Calculations on TiHfO$_4$ (P2$_1$2$_1$2) with mBJ yield a theoretical largest spacing between adjacent energy levels near the Fermi level of 3.698 eV and a theoretical E$_{gap}$ (HOMO-LUMO) of 3.698 eV. In the lab, TiHfO4 (orthorhombic, Pbcn) shows an optical gap of 3.42 eV (nanostructure, nanocrystalline sputtered film, allowed indirect transition, optical transmission).
Calculations on AlInO$_3$ (C2/m) with GGA-PBE yield a formation enthalpy of -2.2 eV/atom.
Calculations on the (010) m-ZrLi$_2$O$_3$ surface (13.6 Å film) with GGA-PBEsol yield an EA of 2.5 eV.
Calculations on In2Al2AsP2Sb (Pm) with GW (G0W0@PBE) yield a theoretical E$_{gap}$ of 1.0 eV.
Calculations on the (001) surface of MnP-type CrP (Pnma) (8.9 Å film) with GGA-PBE (remark: doubtful) yield a density of states within about 0.2 eV of the Fermi energy of 1.178 states/eV per atom.
With PBEsol+U, we obtain for the (001) rutile MnF$_2$ surface (5.0 Å film) (remark: not the ground state) an ionization potential (IP) of 5.5 eV.
Calculations on a two-dimensional (2D) nanosheet of Mo$_2$WS$_3$Se$_3$ (Cm) (2 layers) with r2SCAN+rVV10 (remark: doubtful) yield an EA of 3.6 eV.
With GGA-PBEsol, we obtain for anatase-type SnO$_2$ a cell length a of 4.015 angstrom, a unit-cell parameter c of 10.26 angstrom, a ρ of 6.051 g/cm^3, a nearest-neighbor distance averaged over all atoms of 2.065 angstrom and an average bond length from Sn to its 6 closest atoms of 2.071 angstrom. When SnO2 (cassiterite, P42/mnm) is measured, the density is 6.99 g/cm³ (pure material).
With GGA-PBE, we obtain for the (100) LiCsBr$_2$ surface (P4/nmm) (10.5 Å film) an ionization potential (IP) of 6.0 eV.
Calculations on the (100) CoB surface (Pnma) (7.6 Å film) with rVV10 yield a theoretical E$_{gap}$ of 0.0 eV. Experiment gives bulk CoB (Pnma) a band gap of 0 eV (a metal, no gap).
With optB88-vdW, we obtain for a neutral Ge vacancy in Si2CGe (P3m1) (36-atom cell) a density of states within about 0.4 eV of the Fermi energy of 0.141 states/eV per atom.
With r²SCAN, we obtain for Ga$_7$Pd$_3$ (Im$\bar{3}$m) a cell length a of 8.780 angstrom. In the lab, it shows a = 8.76 Å (Ir3Sn7 type).